{"compound": "Te in 4 µm of silicon, doped to 5e14 cm⁻³", "method": "VASP (PBE, one k-point)", "first level above the valence edge [eV]": 0.506, "last level's depth under the conduction edge [eV]": 0.382, "log10 of the dark current [A/cm²]": -16.5}
{"compound": "Te–Sn complex in the 1.9 µm Si layer doped at 2×10¹⁴ cm⁻³", "method": "VASP (PBE, full mesh)", "first level above the valence edge [eV]": 0.551, "last level's depth under the conduction edge [eV]": 0.334, "log10 of the dark current [A/cm²]": -17.4}
{"compound": "Te–Ga in 2 µm of silicon, doped to 1e15 cm⁻³", "method": "PBE plus HSE06's difference at one k-point, with HSE06 band edges", "first level above the valence edge [eV]": 1.00, "last level's depth under the conduction edge [eV]": 0.154}
{"compound": "oxygen–germanium defect in 2-micron-thick silicon with a doping level of 1.2e15/cm³", "method": "VASP (PBE, one k-point)", "first level above the valence edge [eV]": 0.694, "last level's depth under the conduction edge [eV]": 0.461, "log10 of the dark current [A/cm²]": -16.0}